{"compound": "reaction Ti(N(CH3)2)2(NH2)* + H* → Ti(N(CH3)2)(NH2)* + HN(CH3)2* on N/Ti-terminated TiN(100)", "method": "harmonic transition-state theory on rev-vdW-DF2", "remark": "this method missed its lab check on barriers; the saddle is only one stage's, and another may be higher; DFT didn't follow the whole path", "log10 of the forward rate constant in s⁻¹ at 200 °C, per site at unit coverages": -1.0, "log10 of the forward rate constant in s⁻¹ at 300 °C, per site at unit coverages": 1.5, "log10 of the forward rate constant in s⁻¹ at 400 °C, per site at unit coverages": 3.2, "log₁₀(k_−1/s⁻¹), reverse step, per site with θ = 1 for each reacting adsorbate, T = 300 °C": 4.8}
{"compound": "cyclo[CH(O)CH2CH2CHCHCH2CH2CH](ads) + O(ads) → cyclo[CCH(O)CH2CH2CHCHCH2CH2](ads) + OH(ads) on Ir(111)", "method": "harmonic transition-state theory on RPBE//rev-vdW-DF2", "log10 of the forward rate constant in s⁻¹ at 200 °C, per site at unit coverages": 3.7, "log10 of the forward rate constant in s⁻¹ at 300 °C, per site at unit coverages": 5.4, "log10 of the forward rate constant in s⁻¹ at 400 °C, per site at unit coverages": 6.7, "log₁₀(k_−1/s⁻¹), reverse step, per site with θ = 1 for each reacting adsorbate, T = 300 °C": 3.2}
{"compound": "C2H2(ads) → CHC(ads) + H(ads) on Si-terminated tetragonal WSi2(112)", "method": "harmonic transition-state theory on r2SCAN+rVV10//rev-vdW-DF2", "remark": "the same calculation in rev-vdW-DF2 missed its lab check on barriers", "log10 of the forward rate constant in s⁻¹ at 200 °C": 4.4, "log10 of the forward rate constant in s⁻¹ at 300 °C": 5.9, "log10 of the forward rate constant in s⁻¹ at 400 °C": 7.1, "log₁₀(k_−1/s⁻¹), reverse step, per site with θ = 1 for each reacting adsorbate, T = 300 °C": 1.7, "base-10 logarithm of the reactive sticking coefficient at 300 °C": 0.0}
{"compound": "cyclo[C(CH)CCHCHCH]* → cyclo[C(C)CCHCHCH]* + H* on Al/Sc-terminated Al3Sc(111)", "method": "harmonic transition-state theory on RPBE//rev-vdW-DF2", "log10 of the forward rate constant in s⁻¹ at 200 °C": 0.2, "log10 of the forward rate constant in s⁻¹ at 300 °C": 2.5, "log10 of the forward rate constant in s⁻¹ at 400 °C": 4.1, "log₁₀(k_−1/s⁻¹), reverse step, per site with θ = 1 for each reacting adsorbate, T = 300 °C": 8.0}
{"compound": "reaction SiOCH(CH2N(CH3)2)(CH3)* → dmap* + Si* on Ni/Si-terminated NiSi(010) (axes b < a < c)", "system": "dmap: 1-dimethylamino-2-propoxide", "method": "harmonic transition-state theory on rev-vdW-DF2", "remark": "this method missed its lab check on barriers", "log10 of the forward rate constant in s⁻¹ at 200 °C": 4.0, "log10 of the forward rate constant in s⁻¹ at 300 °C": 5.5, "log10 of the forward rate constant in s⁻¹ at 400 °C": 6.5, "log₁₀(k_−1/s⁻¹), reverse step, per site with θ = 1 for each reacting adsorbate, T = 300 °C": 3.2}
{"compound": "the reaction RuO3* → RuO2* + O* on Ru(0001) precovered with 7.9 CO per nm²", "system": "1.02 nm² cell", "method": "harmonic transition-state theory on r2SCAN+rVV10//rev-vdW-DF2", "remark": "the same calculation in rev-vdW-DF2 missed its lab check on clean surfaces' barriers", "log10 of the forward rate constant in s⁻¹ at 200 °C": 12.4, "log10 of the forward rate constant in s⁻¹ at 300 °C": 12.6, "log10 of the forward rate constant in s⁻¹ at 400 °C": 12.8, "log₁₀(k_−1/s⁻¹), reverse step, per site with θ = 1 for each reacting adsorbate, T = 300 °C": 4.4}
{"compound": "fragmentation of Cu(111)-bound SiHOC(CF3)(CHC(CF3)(O)) into SiH and hexafluoroacetylacetonate (hfac) adsorbates", "system": "hfac: hexafluoroacetylacetonate", "method": "harmonic transition-state theory on RPBE//rev-vdW-DF2", "log10 of the forward rate constant in s⁻¹ at 200 °C": 13.0, "log10 of the forward rate constant in s⁻¹ at 300 °C": 13.1, "log10 of the forward rate constant in s⁻¹ at 400 °C": 13.1, "log₁₀(k_−1/s⁻¹), reverse step, per site with θ = 1 for each reacting adsorbate, T = 300 °C": 9.8}
{"compound": "the reaction BHOC(CH3)(CHC(CH3)(O))* → acac* + BH* on Mo(321)", "system": "acac: acetylacetonate", "method": "harmonic transition-state theory on rev-vdW-DF2", "remark": "this method missed its lab check on barriers", "log10 of the forward rate constant in s⁻¹ at 200 °C": 8.9, "log10 of the forward rate constant in s⁻¹ at 300 °C": 9.6, "log10 of the forward rate constant in s⁻¹ at 400 °C": 10.1, "log₁₀(k_−1/s⁻¹), reverse step, per site with θ = 1 for each reacting adsorbate, T = 300 °C": 6.1}
{"compound": "surface step CHNC(CH3)NC* + O* → CNC(CH3)NC* + OH* on the (111) face of nickel", "method": "harmonic transition-state theory on r2SCAN+rVV10//rev-vdW-DF2", "remark": "the same calculation in rev-vdW-DF2 missed its lab check on barriers", "log10 of the forward rate constant in s⁻¹ at 200 °C, per site at unit coverages": 4.8, "log10 of the forward rate constant in s⁻¹ at 300 °C, per site at unit coverages": 6.4, "log10 of the forward rate constant in s⁻¹ at 400 °C, per site at unit coverages": 7.6, "log₁₀(k_−1/s⁻¹), reverse step, per site with θ = 1 for each reacting adsorbate, T = 300 °C": -0.4}
{"compound": "formation of adsorbed 1,3-cyclohexadiene and H* from cyclo[CH2CH2CH2CHCHCH]* on Co(0001)", "system": "chd: 1,3-cyclohexadiene", "method": "harmonic transition-state theory on optB88-vdW//rev-vdW-DF2", "remark": "the same calculation in rev-vdW-DF2 missed its lab check on barriers", "log10 of the forward rate constant in s⁻¹ at 200 °C": 8.2, "log10 of the forward rate constant in s⁻¹ at 300 °C": 9.0, "log10 of the forward rate constant in s⁻¹ at 400 °C": 9.7, "log₁₀(k_−1/s⁻¹), reverse step, per site with θ = 1 for each reacting adsorbate, T = 300 °C": 7.6}
{"compound": "dissociation of adsorbed CH3CH(CH3)OH into adsorbed CH3C(CH3)OH and H on W(110)", "method": "harmonic transition-state theory on RPBE//rev-vdW-DF2", "log10 of the forward rate constant in s⁻¹ at 200 °C": 1.4, "log10 of the forward rate constant in s⁻¹ at 300 °C": 3.3, "log10 of the forward rate constant in s⁻¹ at 400 °C": 4.6, "log₁₀(k_−1/s⁻¹), reverse step, per site with θ = 1 for each reacting adsorbate, T = 300 °C": 3.8, "base-10 logarithm of the reactive sticking coefficient at 300 °C": -11.5}
{"compound": "AlH(CH3)Cl* → AlH(CH3)* + Cl* on Al/Rh-terminated RhAl(110)", "method": "harmonic transition-state theory on r2SCAN+rVV10//rev-vdW-DF2", "remark": "the same calculation in rev-vdW-DF2 missed its lab check on barriers", "log10 of the forward rate constant in s⁻¹ at 200 °C": 12.4, "log10 of the forward rate constant in s⁻¹ at 300 °C": 12.5, "log10 of the forward rate constant in s⁻¹ at 400 °C": 12.5, "base-10 logarithm of the reactive sticking coefficient at 300 °C": 0.0}
{"compound": "reaction Ti(C6H6)2* → Ti(C6H6)* + C6H6* on Si-terminated C54-TiSi2(111) precovered with 17.6 Si per nm²", "system": "1.82 nm² surface supercell", "method": "harmonic transition-state theory on rev-vdW-DF2", "remark": "this method missed its lab check on clean surfaces' barriers; the layer is metastable; DFT didn't follow the whole path", "log10 of the forward rate constant in s⁻¹ at 200 °C": 3.8, "log10 of the forward rate constant in s⁻¹ at 300 °C": 5.6, "log10 of the forward rate constant in s⁻¹ at 400 °C": 6.9, "base-10 logarithm of the reactive sticking coefficient at 300 °C": -1.5}
{"compound": "reaction Ti(C6H6)* → Ti(cyclo[CCHCHCHCHCH])* + H* on Al-terminated Al3Ti(110)", "method": "harmonic transition-state theory on rev-vdW-DF2", "remark": "this method missed its lab check on barriers", "log10 of the forward rate constant in s⁻¹ at 200 °C": -4.6, "log10 of the forward rate constant in s⁻¹ at 300 °C": -1.6, "log10 of the forward rate constant in s⁻¹ at 400 °C": 0.5, "log₁₀(k_−1/s⁻¹), reverse step, per site with θ = 1 for each reacting adsorbate, T = 300 °C": 4.5}
{"compound": "elementary step Ir(PF3)2* → Ir(PF3)* + PF3* on IrAl(110) with mixed Al/Ir termination", "method": "harmonic transition-state theory on RPBE//rev-vdW-DF2", "remark": "an earlier saddle may be higher", "log10 of the forward rate constant in s⁻¹ at 200 °C": -0.9, "log10 of the forward rate constant in s⁻¹ at 300 °C": 1.4, "log10 of the forward rate constant in s⁻¹ at 400 °C": 3.1, "log₁₀(k_−1/s⁻¹), reverse step, per site with θ = 1 for each reacting adsorbate, T = 300 °C": 1.9}
{"compound": "surface step Rh(CH3)(CO)2* + H* → Rh(CO)2* + CH4* on the (211) face of rhodium", "method": "harmonic transition-state theory on rev-vdW-DF2", "remark": "this method missed its lab check on barriers", "log10 of the forward rate constant in s⁻¹ at 200 °C, per site at unit coverages": 5.2, "log10 of the forward rate constant in s⁻¹ at 300 °C, per site at unit coverages": 6.6, "log10 of the forward rate constant in s⁻¹ at 400 °C, per site at unit coverages": 7.6, "log₁₀(k_−1/s⁻¹), reverse step, per site with θ = 1 for each reacting adsorbate, T = 300 °C": 6.1}
{"compound": "CH2C(C)CH2(ads) → CH2C(C)CH(ads) + H(ads) on Si-terminated tetragonal MoSi2(112)", "method": "harmonic transition-state theory on RPBE//rev-vdW-DF2", "remark": "the surface itself rearranges", "log10 of the forward rate constant in s⁻¹ at 200 °C": -3.2, "log10 of the forward rate constant in s⁻¹ at 300 °C": -0.6, "log10 of the forward rate constant in s⁻¹ at 400 °C": 1.3, "log₁₀(k_−1/s⁻¹), reverse step, per site with θ = 1 for each reacting adsorbate, T = 300 °C": 0.1}
{"compound": "the reaction Mo(NH)Br3* → MoNBr3* + H* on Mo/N-terminated β-Mo2N(001)", "method": "harmonic transition-state theory on rev-vdW-DF2", "remark": "this method missed its lab check on barriers; the program warned about an electronic state", "log10 of the forward rate constant in s⁻¹ at 200 °C": 3.9, "log10 of the forward rate constant in s⁻¹ at 300 °C": 5.5, "log10 of the forward rate constant in s⁻¹ at 400 °C": 6.7}
{"compound": "reaction Co(cyclo[CCHCHCHCH])* → Co* + cyclo[CCHCHCHCH]* on Co/Si-terminated CoSi(100) precovered with 15.4 Si per nm²", "system": "1.17 nm² surface supercell", "method": "harmonic transition-state theory on RPBE//rev-vdW-DF2", "remark": "the surface itself rearranges; the barrier may be too high, as the path starts above the reactants' lowest state; the saddle has no imaginary mode on a rigid slab", "log10 of the forward rate constant in s⁻¹ at 200 °C": -8.1, "log10 of the forward rate constant in s⁻¹ at 300 °C": -4.5, "log10 of the forward rate constant in s⁻¹ at 400 °C": -2.0}
{"compound": "reaction NH3* → NH2* + H* on Si-terminated ZrSi2(021) (axes c < a < b)", "method": "harmonic transition-state theory on r2SCAN+rVV10//rev-vdW-DF2", "remark": "the same calculation in rev-vdW-DF2 missed its lab check on barriers", "log10 of the forward rate constant in s⁻¹ at 200 °C": 5.2, "log10 of the forward rate constant in s⁻¹ at 300 °C": 6.5, "log10 of the forward rate constant in s⁻¹ at 400 °C": 7.4, "log₁₀(k_−1/s⁻¹), reverse step, per site with θ = 1 for each reacting adsorbate, T = 300 °C": -4.9, "base-10 logarithm of the reactive sticking coefficient at 300 °C": -1.2}
{"compound": "scission of HN(CH3)2* into N(CH3)2* and H* on the (011) face of IrSi terminated by Si (axes b < a < c)", "method": "harmonic transition-state theory on rev-vdW-DF2", "remark": "this method missed its lab check on barriers", "log10 of the forward rate constant in s⁻¹ at 200 °C": 6.9, "log10 of the forward rate constant in s⁻¹ at 300 °C": 8.0, "log10 of the forward rate constant in s⁻¹ at 400 °C": 8.8, "log₁₀(k_−1/s⁻¹), reverse step, per site with θ = 1 for each reacting adsorbate, T = 300 °C": 7.5, "base-10 logarithm of the reactive sticking coefficient at 300 °C": 0.0}
{"compound": "splitting of chemisorbed SiHI2 into adsorbed SiHI and an iodine adatom on Si-terminated Mo3Si(110)", "method": "harmonic transition-state theory on RPBE//rev-vdW-DF2", "log10 of the forward rate constant in s⁻¹ at 200 °C": 10.4, "log10 of the forward rate constant in s⁻¹ at 300 °C": 10.8, "log10 of the forward rate constant in s⁻¹ at 400 °C": 11.1, "log₁₀(k_−1/s⁻¹), reverse step, per site with θ = 1 for each reacting adsorbate, T = 300 °C": 10.0}
{"compound": "splitting of chemisorbed Al(C2H5)2Cl into adsorbed Al(C2H5)2 and a chlorine adatom on Al-terminated RuAl(100)", "method": "harmonic transition-state theory on RPBE//rev-vdW-DF2", "remark": "the saddle has no imaginary mode on a rigid slab", "log10 of the forward rate constant in s⁻¹ at 200 °C": 8.5, "log10 of the forward rate constant in s⁻¹ at 300 °C": 9.4, "log10 of the forward rate constant in s⁻¹ at 400 °C": 9.9, "log₁₀(k_−1/s⁻¹), reverse step, per site with θ = 1 for each reacting adsorbate, T = 300 °C": 10.9, "base-10 logarithm of the reactive sticking coefficient at 300 °C": -3.4}
{"compound": "splitting of chemisorbed CH3CH(CH3)NH2 into adsorbed CH3CH(CH3)NH and a hydrogen adatom on Si-terminated CoSi2(111)", "method": "harmonic transition-state theory on r2SCAN+rVV10//rev-vdW-DF2", "remark": "the same calculation in rev-vdW-DF2 missed its lab check on barriers", "log10 of the forward rate constant in s⁻¹ at 200 °C": 4.6, "log10 of the forward rate constant in s⁻¹ at 300 °C": 6.1, "log10 of the forward rate constant in s⁻¹ at 400 °C": 7.1, "log₁₀(k_−1/s⁻¹), reverse step, per site with θ = 1 for each reacting adsorbate, T = 300 °C": 1.9, "base-10 logarithm of the reactive sticking coefficient at 300 °C": 0.0}